Computed values

With PBEsol+DMFT, we obtain for Ta₂CrFeRu₂ (C2/m, no. 12) a theoretical electronic band gap of 0.00 eV.
Calculations on ZrSiC₂ (P3m1, no. 156) with rVV10 yield a theoretical E_g (direct) of 0.391 eV.
Calculations on SrNb₆O₁₆ (Amm2, no. 38) with DFT (PBEsol) yield a cell volume per atom of 12.8 Å^3/atom.
Calculations on MgZn₃Te₄ (P-4m2, no. 115) with TASK yield a hole effective mass m_h* harmonically averaged over directions of 0.335 m_0.
Calculations on Co₂Cu₃Al₃ (Pmmm, no. 47) with PET-OMat-S (machine-learned potential) yield a cell volume per atom of 12.3 Å^3/atom.
Calculations on BaAl2PbO6 (R-3) with SevenNet-0 (machine-learned potential) yield a bulk modulus of 84 GPa.
Calculations on HfZrSe₂Te₂ (P-3m1, no. 164) (+1% biaxial strain parallel to (0001)) with N12 yield an electronic DOS in a window of about ±0.4 eV centered on the Fermi energy of 0.245 states/eV per atom.
With WC, we obtain for Mo₃Al₂ (P4/mbm, no. 127) an electronic DOS in a window of about ±0.2 eV centered on the Fermi energy of 0.840 states/eV per atom.